Simulation summary

GeMgY (I4/mmm, tetragonal), Al_{Ge} center, 1 in 10 by HSE06 hybrid DFT -> electronic DOS in a window of about ±0.4 eV centered on the Fermi energy 0.306 states/eV per atom
Au2EuGe2 (I4/mmm, tetragonal), V_{Eu}⁰ center, 25-atom cell by DFT (PBEsol) -> electronic DOS in a window of about ±0.4 eV centered on the Fermi energy 1.395 states/eV per atom, spin polarization near the Fermi level 72.98 %, total magnetic moment per cell 27.24 μB, max. atomic spin moment ms 6.756 μB